First-principles data

rev-vdW-DF2 gives a two-dimensional (2D) nanosheet of CdTeMoO6 (P-42_1m, No. 113) (1L) a nearest-neighbor distance averaged over all atoms of 1.878 angstrom, a thickness d from the bottommost to the topmost atom of 7.874 angstrom and a unit-cell edge length a of 5.288 angstrom.
PET-OMAD-S (machine-learned potential) predicts that Cu3BrI2 (Imm2, No. 44) has a wavenumber of the lowest-lying optical phonon at the Brillouin zone centre (negative if imaginary) of 44.77 cm-1.
PBEsol gives the (010) surface of ScAl5N6 (C2/m) (13.2 Å film) a surface energy of 3.57 J/m^2.
PBE predicts that a neutral Al vacancy defect (Vac_{Al}) (site 1 of 2) in BaPbAl4Te8 (P422, No. 89) (28-site supercell) (remark: doubtful: the moment doesn't fit the electron count, so bands are partly filled on this k-mesh) has a computed maximum gap around the Fermi energy of 1.490 eV and a computed energy separation between the highest filled and lowest empty states of 0.000 eV.